Computed values

V$_2$Pt$_3$Zn(110) slab (space group P4/mmm), slab thickness = 5.8 Å
functional: BEEF-vdW
work function Φ: 4.97 eV

Zr$_5$In(100) slab (space group Cmmm), slab thickness = 8.8 Å
functional: HSE12s
work function Φ: 3.82 eV

Sr$_2$Pd$_2$Bi$_3$, (100) thin film, thickness t ≈ 11 Å (ordered-cell indices), Sb substitution at the outermost Bi sites
functional: PBEsol
work function Φ: 3.17 eV

Sc$_3$AsTe(100) slab (space group P2$_1$/m), slab thickness = 6.4 Å
functional: r²SCAN+SOC
work function Φ: 2.80 eV

TiPdZn2 (space group F-43m), (110) surface, 6.5 Å film
functional: rMS-RPBEl
work function Φ: 4.12 eV

Hf5Ru6Sn (space group Immm), (001) surface, 6.8 Å film
functional: HSE06
work function Φ: 4.46 eV

Mg$_2$Pd$_4$Sn$_3$, (001) thin film, film thickness ca. 9 Å, {0001} surface in the underlying hexagonal setting, Si substitution at the outermost Sn positions
functional: HSE06
remark: doubtful
work function Φ: 5.02 eV

Hf$_3$ZrN$_3$(11-20) slab (space group R3m), slab thickness = 4.8 Å
functional: HSE12s
work function Φ: 3.38 eV

Pd$_2$NiAu$_3$Sn$_6$(110) slab (space group C2/m), slab thickness = 8.1 Å
functional: OFR2
work function Φ: 4.38 eV

Co$_4$NiCu(11-20) slab (space group P3m1), slab thickness = 4.9 Å
functional: PBEsol
work function Φ: 4.56 eV

Co$_2$NiGa$_3$(110) slab (space group P4/mmm), slab thickness = 3.9 Å
functional: r2SCAN
work function Φ: 4.57 eV

ilmenite-type cobalt metatitanate(0001) slab, slab thickness = 13.8 Å
functional: r2SCAN
work function Φ: 4.58 eV

Ta$_8$Pt(100) slab (space group I4/mmm), slab thickness = 19.2 Å
functional: r²SCAN+SOC
work function Φ: 3.95 eV

TiMo$_2$Ga$_2$(100) slab (space group P4/mbm), slab thickness = 13.3 Å
functional: PBEsol
work function Φ: 4.39 eV

Ba$_2$Zn(101) slab (space group I4/mcm), slab thickness = 11.0 Å
functional: LDA
work function Φ: 0.98 eV

MgPt$_5$Zn$_4$(110) slab (space group P4/mmm), slab thickness = 8.1 Å
functional: r²SCAN+SOC
work function Φ: 4.57 eV